Computed values

r2SCAN molecular dynamics predicts that the recoil ejection of WO from the surface of initially bare W(110), then modified (added O: 4.7 per nm²) (kick along the outward normal to the group WO as a whole with ligands that it shared with its neighbours, which has 10 W-W, 1 W-O and 2 O-W bonds to the surface and whose W lies 1.15 Å below the highest atom, 0.85 nm² cell at 0 K, one trajectory after a recoil of 16.07 eV, the departing fragment being the kicked atoms with any ligands that hung on them, less any that have broken away) has a μ of the departing fragment within its integration spheres at 133.54 fs of 4.17 μ_B, a μ of the departing fragment within its integration spheres at 166.64 fs of 4.34 μ_B and a μ of the departing fragment within its integration spheres at 207.06 fs of 4.51 μ_B.
ωB97M-V/SMD//B3LYP-D4 predicts that H3O⁺-assisted hydrolysis of Si(GeH3)2(OH)–GeH3 (a cluster mimicking SiGe) at the Si–Ge bond in water (3 further explicit waters, etchant at 1 mol/L, direct path with no adduct) (remark: this method missed its lab check; the change with temperature is unreliable; probably too high, as the hydronium must stay beside the bond; ωB97M-V's barriers for Ge and SiGe are far above those from measured etch rates) has an activation free energy at 80 °C (largest rise from the reactants or any earlier minimum) of 151.3 kJ mol⁻¹, a log10 of the Eyring rate constant per bond (s⁻¹) at 80 °C and 1 M etchant of -9.5, an activation free energy at 160 °C (largest rise from the reactants or any earlier minimum) of 169.2 kJ mol⁻¹ and a log10 of the Eyring rate constant per bond (s⁻¹) at 160 °C and 1 M etchant of -7.5.
HSE06-D3(BJ)//r2SCAN+rVV10 gives the etch step (*Si)3SiCl + Br(g) → (*Si)2SiBrCl + *Si• (Br• breaking the Si-Si back bond) on Si(111) with one Cl on each top Si atom (1.15 nm² cell) (remark: this method missed its lab check on barriers; semilocal DFT tends to lower or remove radicals' barriers) a ΔE‡ relative to the adsorbed state of 1.11 eV and a reverse barrier of 0.56 eV.
r2SCAN ΔSCF on r2SCAN+rVV10 geometries predicts that a surface Al atom (bonded to 3 N, and to C of the adsorbate; level with the adsorbate-free surface's top heavy atom) beside intact adsorbed CF2 on clean AlN(10-10) slab (coverage 1.08 per nm²) (remark: its lab check passed, but had no case like this; its calibration, in a metal, may not carry over; at best metastable, as a reacted form is lower) has an Al 2p3/2 binding energy (referenced to the vacuum level of the adsorbate-free surface, calibrated to one measured line) of 77.52 eV.
HSE06 predicts that an interstitial O2 molecule in amorphous In2O3 (mean over sites beside voids) (remark: a learned potential made the glass; not checked against measurements; it may sooner change its charge at most sites; a lower hop is often missed; one hop doesn't show how mobile it is; the sites that gave a value needn't be typical) has a minimum activation energy for a single O2 diffusion jump in the 0 charge state of 1.45 eV.
PBE0-D3(BJ)/SMD//B3LYP-D4 with no outer waters predicts that the reaction [Ba(H2O)9]²⁺ + C2H6O7P2²⁻ ⇌ [Ba(C2H6O7P2)(H2O)7] + 2 H2O in aqueous solution (ligand, in any protonation state: 1-hydroxyethane-1,1-diphosphonate) (remark: the same calculation in ωB97M-V/SMD missed its lab check; the method's mean absolute error on like measurements is 10.0 log units) has a common logarithm of the equilibrium binding constant at 25 °C of 9.7.
LAK on r2SCAN geometries gives Ti_Sn-doped Zn2SnO4 (P4122) at 12.5% site fraction, 1.5×10²¹ Ti/cm³ (periodic array of neutral dopants, at the undoped r2SCAN lattice, no spin-orbit coupling) (remark: not checked against measurements) a number of free carriers per dopant atom in the host bands of 0.00.
RPBE//r2SCAN+rVV10 predicts that the reaction Ba* + 2 F* + NH3(g) → Ba vacancy + BaF2(NH3)(g) at a top Ba atom (originally bonded to 7 F) on BaF2(111) (1.48 nm² cell) (remark: not checked against measurements) has a total reaction energy per atom removed of 3.80 eV.
r2SCAN gives fluorine trapped by the ruthenium vacancy in RuO2 (ruthenium dioxide) in P4_2/mnm, tetragonal (F next to 2 Ru and 2 O, host O displaced off the lattice sites) (remark: run without spin, though r2SCAN would give the crystal moments) a shortest fluorine-ruthenium distance of 2.05 Å, a shortest fluorine-oxygen distance of 2.50 Å, a F–vacancy distance (vacancy on the nearest ideal O site) of 0.03 Å and a distance from F to the nearest Ru vacancy of 1.9 Å.
r2SCAN predicts that yttrium substituting for zirconium (Y_Zr) in HfZrO4 (HZO) in Pc, monoclinic (net spin 2 μB at charge +1 and 1 μB at charge 0) (remark: the same atoms are lower as another defect; one charge would lose its carrier to a band; from an extrapolated curve; such values missed their lab check) has a reorganization energy in charge state +1, from the optimized geometry of charge state 0 of 0.59 eV and a Huang–Rhys S of the final charge state +1 after a vertical transition at the geometry of charge state 0 of 17.
ωB97M-V/SMD//B3LYP-D4 predicts that the aqueous cleavage of the Si-H bond of Si(OH)-H on an edge of a ten-atom cage cut from silicon and capped with H, as on a (100) face (a cluster model of silicon) by HF2⁻ with NH4⁺ (3 further explicit waters, etchant at 1 mol/L, its parts already together, direct path with no adduct) (remark: this method missed its lab check) has a gas-phase electronic term ΔE‡_gas of the Gibbs energy of activation at 25 °C of 97.0 kJ mol⁻¹, an implicit solvation term in ΔG‡ (25 °C) of -48.4 kJ mol⁻¹, a zero-point energy contribution to the Gibbs free energy of activation at 25 °C of -4.8 kJ mol⁻¹, a ΔH_therm contribution to ΔG‡(25 °C) of 2.0 kJ mol⁻¹ and an entropic barrier −TΔS‡ at 25 °C of 49.2 kJ mol⁻¹.
DD-r2SCAN predicts that bismuth substituting for yttrium (Bi_Y) in cubic yttrium oxide (in its lowest form at each charge) (remark: not checked against measurements) has a relaxation volume of the defect with charge -2, electron chemical potential at the VBM of 16.4 Å^3, a ΔV_rel (q = -2, E_F = E_C) of 7.0 Å^3, a lower bound over defect orientations of the formation energy change per unit tensile biaxial strain in the (001) plane, charge -2, Fermi level at VBM of -168 meV/%, an upper bound over defect orientations of the formation energy change per unit tensile biaxial strain in the (001) plane, charge -2, Fermi level at VBM of -154 meV/%, a rate of change of the formation energy with uniaxial-stress tensile strain along [110], q = -2, Fermi energy at the valence band edge, lowest value over orientations of -81 meV/% and a strain coefficient of the formation energy (tension positive) for uniaxial loading along [110] with free lateral relaxation, most positive over orientations, charge -2, Fermi level at E_V of -46 meV/%.
r2SCAN+rVV10 predicts that a C atom (bonded to 3 H and Si; one of 3 alike) of intact adsorbed SiMe3(NH2) on pristine Cu(111) (coverage 1.14 per nm²) has a shortest C–H bond length of 1.09 Å, a distance from C to its farthest bonded H neighbor of 1.10 Å, a bond distance R(C–Si) of 1.86 Å and a height relative to the topmost heavy atom of the surface before adsorption of 3.3 Å.
RPBE//r2SCAN+rVV10 predicts that 4H-SiC(0001)–H (one H per topmost Si) after Br substitution at 3.1 sites per nm² (0.98 nm² cell) (remark: on the hexagonally stacked one of this polytype's two terraces; r2SCAN+rVV10 missed its lab check on level shifts) has a vacuum level offset between the modified and unmodified surfaces (modified minus unmodified), referenced to the bulk-like region of the slab of 0.31 eV.
rev-vdW-DF2 predicts that the band of the bend of OH bonded to Si (mixed with the rock of CH3 bonded to N; the higher in wavenumber of 2 such; one mode per cell) at the reacting site after the step O-HfCl3* + MeNH2 → O-HfCl2(NHMe)* + HCl (earlier: HfCl4 binds at O-H and loses Cl as HCl) on low-cristobalite SiO2(101) (single-silanol coverage: 4.9 nm⁻²) (1.6 nm² cell) (remark: such values missed their lab check in r2SCAN+rVV10; the product may have lower forms) has a harmonic frequency of 1129 cm^-1.
r2SCAN predicts that an In atom (bonded to 5 O; 2.89 Å from the defect) at interstitial H (charge -1; as a hydroxyl; nearest metals Ga at 2.4 Å, Ga at 2.5 Å, Ga at 2.8 Å, In at 2.9 Å and In at 3.2 Å) in In-Ga-O in the amorphous phase (In:Ga at. ratio 1:2) (remark: not checked against measurements; a learned potential made the glass; metals trap two of the electrons, and in HSE06 such forms are almost never as stable as charge +1; includes a lasting rearrangement of the glass; without the cell's charged background, about 0.2 eV higher per unit of positive charge; with the core hole its sign may differ) has an In 1s BE shift (initial state only) vs. mean In BE of the defect-free film of -0.14 eV and an initial-state chemical shift of the In 1s XPS binding energy from the same atom's defect-free value of 0.03 eV.
PBE0-D3(BJ)/SMD//B3LYP-D4 gives the reaction of F⁻ and NH4⁺ with GeH2(OH)-GeH3 in water breaking the Ge-Ge bond (cluster model of Ge) (3 further explicit waters, etchant at 1 mol/L, its parts already together, associative path) (remark: this method missed its lab check) a G(reactant complex) − G(separated reactants) at 25 °C of 18.9 kJ mol⁻¹, a relative free energy ΔG of the adduct IM1 at 25 °C (separated reactants taken as zero) of 36.5 kJ mol⁻¹, a Gibbs free energy of TS2 (Ge–Ge bond cleavage) relative to the separated reactants at 25 °C of 119.6 kJ mol⁻¹, a relative Gibbs energy ΔG of INT2 (bond cleaved, incoming group bound to the central atom, 25 °C, separated reactants as zero) of 111.8 kJ mol⁻¹, a Gibbs free energy of TS3 (H transfer) relative to the separated reactants at 25 °C of 120.0 kJ mol⁻¹ and a free energy of the product complex with respect to the isolated reactants at 25 °C of 46.3 kJ mol⁻¹.
PBEsol on HSE06 geometries predicts that a defect pair of magnesium substituting for gallium and lithium substituting for gallium (Mg_Ga–Li_Ga) in wurtzite gallium nitride (charge -1, spin 1, about Cs symmetry, nucleus: Mg with 4 N at 2.02 to 2.05 Å, part of the defect, 2.04 Å from the atom with the most spin) (remark: the isotropic part lacks core polarization) has an isotropic hyperfine constant a(²⁵Mg) of 1.69 MHz and an anisotropic ²⁵Mg hyperfine coupling constant b (A∥ = a + 2b) of -0.31 MHz.
HISS + transition-state theory with r2SCAN prefactors gives O interstitial in an amorphous In-Zn mixed oxide (In:Zn = 1:1 by moles of metal) (mean over sites) (remark: a learned potential made the glass; not checked against measurements; it may sooner change its charge at most sites; a lower hop is often missed) a decimal logarithm of the per-second rate at which the extra oxide ion moves on over the lowest barrier, charge -2, at 100 °C of 2.5, a decimal logarithm of the per-second rate at which the extra oxide ion moves on over the lowest barrier, charge -2, at 250 °C of 5.4 and a decimal logarithm of the per-second rate at which the extra oxide ion moves on over the lowest barrier, charge -2, at 400 °C of 7.1.
TASK gives N substituting for O near the interface of SiO2 on Si3N4 (5.2 Å into the amorphous SiO2 from interface 2, at a site bonded to 2 Si) (remark: one site in one model; not converged with the cell's size; the same calculation in HSE06 missed its lab check) an E_t − E_v (0/-1), a-Si3N4 of 0.07 eV.
transition-state theory with Eckart tunneling on r2SCAN-D4//ωB97X-D3(BJ) gives the gas-phase ligand exchange Rh(hfac)(CO)2 + Si2H6 → RhH(CO)2 + CF3C(O)CHC(CF3)OSiH2SiH3 (hfac: hexafluoroacetylacetonate) (remark: not checked against measurements) a log₁₀[k_∞(100 °C)/(cm³ molec⁻¹ s⁻¹)] of -31.3, a log₁₀[k_∞(200 °C)/(cm³ molec⁻¹ s⁻¹)] of -27.8, a log₁₀[k_∞(300 °C)/(cm³ molec⁻¹ s⁻¹)] of -25.5 and a log₁₀[k_∞(400 °C)/(cm³ molec⁻¹ s⁻¹)] of -23.9.
B2GP-PLYP-D3(BJ)//ωB97X-D3(BJ) gives the gas-phase ion-pair formation e⁻ + AsH(NMe2) → AsH⁻ + NMe2⁺ (rearranged) + e⁻ (remark: not checked against measurements) a minimum energy thermochemically required for the reaction at 0 K of 7.14 eV.
HSE06 predicts that Se-substituted tetragonal HfO2 (P42/nmc) with Se on 3.12% of the anion sites (stress-free, Hf32O62Se2 cell) (remark: not checked against measurements; the tetragonal cell is distorted, and is tetragonal only on average) has a mean electronic dielectric constant of 4.55.
DD-PBE0 on HSE06 geometries gives a defect pair of zirconium substituting for hafnium and titanium substituting for hafnium (Zr_Hf–Ti_Hf) in polar orthorhombic hafnium oxide in Pca2_1, orthorhombic (charge -2, spin 1, about C1 symmetry, nucleus: Zr with 7 O at 2.03 to 2.35 Å, part of the defect, 3.67 Å from the atom with the most spin) (remark: the electron may be partly the host's own) a local spin population from Voronoi analysis of 0.013 electrons.
binary-encounter-Bethe (BEB) theory on G0W0 levels//ωB97X-D3(BJ) predicts that gaseous PbOCl2 (name: dichlorooxolead) (remark: not checked against measurements; too low, as an outer core shell is left out) has a rate coefficient for ionization by electron impact (Maxwell–Boltzmann distribution, k_BT_e = 2 eV) of 2.2e-16 m³/s, a rate coefficient for ionization by electron impact (Maxwell–Boltzmann distribution, k_BT_e = 3 eV) of 2.2e-15 m³/s, a rate coefficient for ionization by electron impact (Maxwell–Boltzmann distribution, k_BT_e = 5 eV) of 1.6e-14 m³/s and a rate coefficient for ionization by electron impact (Maxwell–Boltzmann distribution, k_BT_e = 10 eV) of 8.4e-14 m³/s.
ωB97M-V//ωB97X-D3(BJ) gives the oxidative addition MoI4(g) + N2H4(g) → Mo(NH2)2I4(g) a κ_Eckart at 100 °C for the highest TS on the triplet path of 2, a κ_Eckart at 200 °C for the highest TS on the triplet path of 1.5, a κ_Eckart at 300 °C for the highest TS on the triplet path of 1.3 and a κ_Eckart at 400 °C for the highest TS on the triplet path of 1.2.
r2SCAN predicts that a Ge dangling bond back-bonded to three Ge atoms near the GeO2/Ge(001) interface (1.5 Å into the Ge from interface 2, total charge -1, reaction: Ge-H → bare Ge + H in a nearby bond) (remark: one path at one site in one model; the bonds that change differ from those named; the products have a lower arrangement; only H's modes are counted; not checked against measurements) has a zero-point vibrational energy (ZPVE) correction to the forward barrier height, with H of -0.112 eV, a ΔZPE of the forward barrier for D of -0.079 eV, a ΔE_ZPE,rev (H) of -0.103 eV, a ΔZPE‡_rev (D) of -0.073 eV, a ZPE correction to the reaction energy (H) of -0.009 eV and a ΔZPE of reaction for D of -0.006 eV.
r2SCAN gives an O atom (bonded to 1 Ga and 3 Zn; 2.78 Å from the defect) at interstitial H (charge -1; as H on metal; nearest metals Zn at 1.8 Å, Zn at 1.8 Å, Zn at 2.5 Å, Zn at 2.7 Å and In at 3.0 Å) in amorphous InGaZnO_x (In/Ga/Zn molar ratio 1/1/2) (remark: not checked against measurements; a learned potential made the glass; usually not the lowest form at this charge; without the cell's charged background, about 0.2 eV higher per unit of positive charge; with the core hole its sign may differ) an O 1s BE shift (initial state only) vs. mean O BE of the defect-free film of 0.27 eV and an initial-state chemical shift of the O 1s XPS binding energy from the same atom's defect-free value of -0.18 eV.
ωB97X-D3(BJ) predicts that the transition state of the gas-phase protolysis HfH2(CH3O)2 + H2 → HfH3(CH3O) + CH3OH (singlet path) has an interatomic distance R(H-O) of the incipient bond of 1.19 Å and a Mayer bond order of the forming H-O bond of 0.42.
optB88-vdW//rev-vdW-DF2 predicts that CH3-precovered (7.8 nm⁻²), Si-terminated NbSi2(10-12) with adsorbed SiH3N(CH3)2 (1.53 nm² cell) (remark: may include a further rebuilding of the surface; a rough estimate, and no saddle; the path's top lies elsewhere) has a barrier to passage of the molecule through the surface layer, measured from the gas phase of 0.34 eV.
r2SCAN gives an O atom (bonded to 4 Ga; to 3 Ga without the defect; 2.53 Å from the defect) at an O vacancy holding two H (charge 0; as two H on metals; the missing O was bonded to 3 Ga; nearest metals Ga at 1.8 Å, Ga at 2.1 Å, Ga at 2.2 Å, Ga at 3.1 Å and Zn at 3.4 Å) in Ga-Zn-O in the amorphous phase (Ga:Zn at. ratio 5:1) (remark: not checked against measurements; a learned potential made the glass; with the core hole its sign may differ) an O 1s BE shift (initial state only) vs. mean O BE of the defect-free film of -0.14 eV and an initial-state chemical shift of the O 1s XPS binding energy from the same atom's defect-free value of -0.07 eV.
LAK with a full core hole on r2SCAN geometries gives an O atom (neighbours Ga at 1.81 Å (which has 4 O), Zn at 2.00 Å (4 O), In at 2.08 Å (5 O); 2.46 Å from the defect) at an O vacancy (charge +2; the missing O was bonded to 1 In, 1 Ga and 1 Zn; nearest metals In at 2.2 Å, Ga at 2.5 Å, Zn at 2.7 Å, Zn at 2.7 Å and In at 3.5 Å) in amorphous In-Ga-Zn oxide (In:Ga:Zn = 3:2:1) (remark: such values missed their lab check; a learned potential made the glass) an oxygen K-edge absorption threshold shift ΔE relative to the same atom in the absence of the defect of 0.34 eV and a ΔE_centroid (O K-edge XAS, relative to the same atom without the defect) of -0.17 eV.